Calculations on Tl2TaF6 [F-43m] with r²SCAN yield a V/N of 32.5 A^3/atom. Calculations on FeK₂O₃ [Cmcm] with r²SCAN+U yield a formation energy of -1.56 eV/atom. With PBE, we obtain for strontium zincate (SrZnO₂) [Pnma] a formation energy of -2.07 eV/atom. With r²SCAN+rVV10, we obtain for chromic fluoride (CrF₃) [R-3c] a net magnetic moment μ of 0.00 μB per atom. Calculations on Fe₂Li₂OSe₃ [Pc] with r²SCAN yield a calculated density of 4.07 g/cm3, a formation energy with respect to competing phases of 27 meV/atom and an E_coh of 3.91 eV/atom. Calculations on CaF₂·6H₂O [R-3] with G₀W₀@r²SCAN yield an offset of the lowest direct bandgap above the fundamental bandgap in one-shot GW before excitonic corrections of 0.03 eV. Calculations on MgCsH₃ [Pm-3m] with r²SCAN yield a V/N of 15.3 A^3/atom. With r²SCAN, we obtain for CaYTl [P63/mmc] a formation energy of -0.39 eV/atom. Calculations on CaCs₂H₄ [I4/mmm] with PBE yield a calculated density of 3.09 g/cm3, a formation energy with respect to competing phases of -4 meV/atom and an E_coh of 2.11 eV/atom. With r²SCAN+U, we obtain for WInSr₂O₆ [P2₁/c] a formation energy of -2.64 eV/atom. Calculations on Au₂Ag₃Rb₂ [R-3m] with r²SCAN yield a calculated density of 7.34 g/cm3, an E_coh of 2.53 eV/atom and an electronic density of states at the Fermi level N(EF) of 0.25 per eV per atom. Calculations on CaMgGe2O6 [C2/c] with HSE06 yield a calculated smallest valence-to-conduction band separation at the same k-point of 5.29 eV. With PBE+U linear response, mean field, we obtain for KCoO2 [I-42d] (transition: Néel) a mean-field Néel temperature T_N from linear-response theory of 1086 K. With r²SCAN, we obtain for MnThSiC [P4/nmm] a largest local moment of 3.06 μB, a μ0M of 0.00 T, an absolute DOS spin polarization at EF of 0.0 % and a lowest energy among non-FM spin configurations, referenced to FM of -72 meV per magnetic atom. With HSE06, we obtain for caesium metaborate (CsBO₂) [Cmc2₁] a calculated smallest valence-to-conduction band separation at the same k-point of 5.57 eV. Calculations on NH4VCl4 [I41/a] with r²SCAN+U+rVV10 yield a formation energy of -0.97 eV/atom. With a learned potential, on a structure that the potential relaxed and DFT didn't, we obtain for CaBeCl4 [I41/a] a MLIP-relaxed volume (no DFT relaxation) of 20.85 A^3/atom, an energy of formation ΔEf from a machine-learned interatomic potential at the geometry optimized with that potential rather than DFT of -2.204 eV/atom and a MLP-predicted formation energy with respect to competing phases for a structure relaxed by the MLP only, without DFT of 42 meV/atom. Calculations on Ru₂LiCsO₆ [P-31m] with r²SCAN+rVV10 yield a net magnetic moment μ of 0.00 μB per atom. Calculations on FeV2Se4 [Cm] with r²SCAN yield a net magnetic moment μ of 0.00 μB per atom. With HSE06, we obtain for TaMgBaN₃ [I4mm] a calculated electronic band gap of 1.80 eV. With r²SCAN+rVV10, we obtain for AuInSe2 [I-42m] a V/N of 27.7 A^3/atom. With r²SCAN, we obtain for VMo2N3 [P3m1] a V/N of 9.5 A^3/atom. Calculations on VNaF₃ [R-3] with r²SCAN+U yield a largest local moment of 2.28 μB, a μ0M of 0.00 T and a lowest energy among non-FM spin configurations, referenced to FM of -22 meV per magnetic atom. With r²SCAN+rVV10, we obtain for Ba₃P₁₄ [R32] a net magnetic moment μ of 0.00 μB per atom. With r²SCAN+rVV10, we obtain for TiNa₂Cs₂Te₄ [C222] a net magnetic moment μ of 0.00 μB per atom. With r²SCAN+rVV10, we obtain for Fe₂Sr₃O₅Br₂ [I4/mmm] a layer exfoliation energy of 19.6 meV/Å² and a non-dispersion part of the exfoliation energy of 4.6 meV/Å². With PBEsol+DMFT at 600 K, we obtain for thallium cobalt trichloride (TlCoCl₃) [P6₃/mmc] a magnetic-ion contribution to the states at the poorer edge of that gap of 74 %. With r²SCAN, we obtain for Ce₄SrO₉ [I-4] a calculated density of 6.33 g/cm3, a formation energy with respect to competing phases of 50 meV/atom and an E_coh of 6.66 eV/atom. With r²SCAN, we obtain for EuGeSi [I4₁md] a largest local moment of 6.78 μB, a μ0M of 0.00 T, an absolute DOS spin polarization at EF of 0.0 % and a lowest energy among non-FM spin configurations, referenced to FM of -11.8 meV per magnetic atom. With r²SCANh, we obtain for Al₂Ag₃Te₄I [P1] a calculated smallest valence-to-conduction band separation at the same k-point of 2.22 eV, a calculated density of 5.31 g/cm3 and a formation energy with respect to competing phases of 23 meV/atom. With r²SCAN, we obtain for RhFe₇H [I-4m2] a formation energy of -0.04 eV/atom. With r²SCANh, we obtain for PbGeF8 [C2/m] a calculated smallest valence-to-conduction band separation at the same k-point of 4.50 eV and a calculated density of 5.22 g/cm3.